Simulation summary

compound  space group  case  functional  remark  result  experimental value
zinc-blende Si0.5Ge0.5  F-43m  +0.75% [110] uniaxial strain  PBEsol  -  energy relative to the unstrained cell 0.540 meV/atom; uniaxial stress, positive in tension 1.072 GPa  -
WC-type niobium nitride  -  external pressure of 2.5 GPa  PET-OMAD-S (machine-learned potential)  without LO-TO splitting  highest zone-center phonon frequency 549 cm-1  -
Sc6AlN7  Immm  +0.8% biaxial strain in the (001) plane  r²SCAN+rVV10  -  volume 11.1 Å³/atom  -
Hf2NbSe6  R-3  -  r²SCAN+D3(BJ)+SOC  doubtful: it includes the strain energy of another functional's geometry  formation energy -1.31 eV/atom  -
AgCuSb  F-43m  -  r2SCAN  -  lattice constant a 6.158 Å; density 8.338 g/cm³; mean distance to the nearest neighbour 2.667 Å  -
AgCu2I4  P-42m  -  HSE06  -  lowest optical phonon at the zone centre (negative if imaginary) 42.66 cm⁻¹  -
Au2Ag  I4/mmm  -  PBEsol  -  resistivity times mean free path, ρλ (in the basal plane) 9.361 10⁻¹⁶ Ω m²; resistivity times mean free path, ρλ (along c) 8.486 10⁻¹⁶ Ω m²  -
Zr2TiCu  P4/mmm  -  AM05  -  density of states within about 0.2 eV of the Fermi level 0.791 states/eV per atom; mean Fermi velocity 3.038 10⁵ m/s  -
Mg3Hg2Te5  R3m  at 2 GPa  HSE06  -  theoretical smallest direct gap 1.328 eV  -
ordered Ta0.5Nb0.5N  P-6  in the unit cell of TaWN2  r2SCAN  -  mean distance to the nearest neighbour 2.077 Å; mean distance from the Nb site to its first shell of neighbours 2.101 Å  -
wurtzite aluminum phosphide  -  -  MVS  -  theoretical band gap 2.57 eV  AlP (zincblende, F-43m): band gap 2.42 eV (300 K, indirect)
SiGeC3  Cm  -  HSE12  doubtful: the cell and its end members may not have kept one structure  energy of mixing from Si2C3 and Ge2C3 in the C2/m structure 5.399 meV/atom  -
TlCu3O2  P2  external pressure of 10 GPa  PET-MAD-S 1.6 (machine-learned potential)  without LO-TO splitting  highest zone-center phonon frequency 720 cm-1  -
Fe2Ni3Cu  P4/mmm  -  EAM (force field)  -  volume 11.4 Å³/atom  -
Y2ZrScP2  Immm  -1.6% biaxial strain in the (001) plane  WC  -  density of states within about 0.2 eV of the Fermi level 1.066 states/eV per atom; energy relative to the unstrained cell 5.939 meV/atom; mean in-plane stress, positive in tension -3.437 GPa  -
Sc2Se  P63mc  -  HSE06  -  lowest optical phonon at the zone centre (negative if imaginary) 52.82 cm⁻¹  -